DFT results

IrCoGa2 (space group P4/mmm), (110) surface, 4.2 Å film / PBEsol+DMFT / maximum PM-phase persistent d-shell moment: 1.148 Bohr magnetons / max. instantaneous d moment: 1.646 Bohr magnetons / quasiparticle mass enhancement factor m*/mb: 3.279
Mn2RuZnN (space group P4/mmm), Co substituting for Zn, 1 in 8 / PBEsol+DMFT / maximum PM-phase persistent d-shell moment: 2.405 Bohr magnetons / max. instantaneous d moment: 2.889 Bohr magnetons
akimotoite (MgSiO3) (space group R-3), Cu substituting for Si, 1 in 8 / PBEsol+DMFT / maximum PM-phase persistent d-shell moment: 0.525 Bohr magnetons / max. instantaneous d moment: 1.004 Bohr magnetons
Zn4FeSc (space group No. 216), neutral V_Sc, 24 atoms per supercell / PBEsol+DMFT / maximum PM-phase persistent d-shell moment: 1.927 Bohr magnetons / max. instantaneous d moment: 2.328 Bohr magnetons